Simulation summary

According to LDA, wurtzite AlN with 8.33% Mg and 8.33% Hf on the cation sublattice (film orientation (0001), -3% biaxial strain, single quasi-random Al40Mg4Hf4N48 supercell, mono-domain) (remark: not checked against measurements) has an elastic constant C11 of 391 GPa, an elastic constant C12 of 182 GPa, an elastic constant C13 of 128 GPa, an elastic constant C33 of 376 GPa and an elastic constant C44 of 86 GPa.
According to r2SCAN, a-InGaZnO (In:Ga:Zn = 1:1:4) with one O atom replaced by Cl (O site, first coordination shell in the undefected structure: 2 Ga (1.85, 1.85 Å) + 1 Zn (1.92 Å)) (remark: a learned potential made the glass; not checked against measurements; one site in one model; includes a lasting rearrangement of the glass) has a transition level below conduction band (+1/-1) of -0.88 eV.
According to r2SCAN on r2SCAN+rVV10 geometries, an unsupported 5-cation-layer HfO2 (111) slab cleaved from the monoclinic P21/c phase (H2O adsorbed on both faces, 3 per 49 Å² on each) (remark: not checked against measurements) has an energy relative to the bulk monoclinic (P21/c) phase and free H2O at 0 K of 11.6 meV per cation.
At the r2SCAN level, an O atom (bonded to 3 In; 2.70 Å from the defect) at interstitial H (charge -1; as a hydroxyl; nearest metals Zn at 2.4 Å, Ga at 2.4 Å, Zn at 2.7 Å, In at 3.1 Å and In at 3.3 Å) in a-InGaZnO4 (remark: not checked against measurements; a learned potential made the glass; metals trap two of the electrons, and in HSE06 such forms are almost never as stable as charge +1; includes a lasting rearrangement of the glass; without the cell's charged background, about 0.2 eV higher per unit of positive charge; with the core hole its sign may differ) shows an initial-state O 1s binding-energy shift (relative to its element's mean in the defect-free film) of -0.23 eV and an initial-state O 1s binding-energy shift (relative to the same atom without the defect) of 0.20 eV.
At the HSE06 level, monoclinic P21/c Hf0.5Zr0.5O2 with 6.25% cation-site La doping and 1.56% of O sites vacant for charge compensation (unstressed, disorder represented by a single Hf15Zr15La2O63 quasirandom cell) (remark: not checked against measurements) shows a computed band gap (counting any defect levels) of 5.08 eV.
At the ωB97M-V//ωB97X-D3(BJ) level, the gas-phase ion-pair formation e⁻ + Ti(vinyl)Cl3 → Ti(vinyl)Cl2⁺ + Cl⁻ + e⁻ (remark: not checked against measurements) shows a thermochemical threshold energy at 0 K of 8.24 eV.
At the r2SCAN-D4//ωB97X-D3(BJ) level, the gas-phase dissociative electron attachment e⁻ + Hf(SiMe3)(OMe)3 → Hf(OMe)3⁻ + SiMe3 (remark: not checked against measurements) shows a thermochemical threshold energy at 0 K of 2.36 eV.
At the LDA level, an α-In2Se3-structured Ga2S3 single layer (at +2% biaxial strain, in a form that is polar, but stacked as AbBaC, on the polar form's lattice) (remark: not checked against measurements) shows an energy relative to the polar form of 5.57 meV per 5-atom cell.
At the detailed balance with unit sticking on rev-vdW-DF2 level, AlH2F on the Al-terminated (100) surface of RuAl (remark: this method missed its lab check on binding energies) shows a log10 of the desorption rate constant in s⁻¹ (200 °C) of -6.9, a log10 of the desorption rate constant in s⁻¹ (300 °C) of -2.7 and a log10 of the desorption rate constant in s⁻¹ (400 °C) of 0.3.
According to PBEsol + Boltzmann transport with a constant mean free path, CaCdPb (P-62m, No. 189) (r2SCAN-optimized geometry) (remark: not checked against measurements) has a transverse orbital magnetoresistance Δρ/ρ (averaged over three axes, with field times mean free path at 100 T nm) of 1.6 %, a transverse orbital magnetoresistance Δρ/ρ (averaged over three axes, with field times mean free path at 1000 T nm) of 64 %, a longitudinal orbital magnetoresistance Δρ/ρ (averaged over three axes, with field times mean free path at 100 T nm) of 0.48 % and a longitudinal orbital magnetoresistance Δρ/ρ (averaged over three axes, with field times mean free path at 1000 T nm) of 10 %.
At the HSE06 on r2SCAN+rVV10 geometries level, layered hexagonal GaN doped with 16.7 cat% Gd, held flat (epitaxially strained to the (0001) plane of the wurtzite phase at +2% biaxial strain, single Ga40Gd8N48 SQS) (remark: not checked against measurements) shows an energy relative to the wurtzite film of 383.0 meV per formula unit.
At the HSE06 (relaxed in HSE06) level, N occupying the oxygen site in a-Ga2O3 (per-site values, averaged) (remark: a learned potential made the glass; not checked against measurements, and a related check on crystals missed; the RPA puts such levels lower in energy) shows a transition level below conduction band (+1/-1) of 1.59 eV.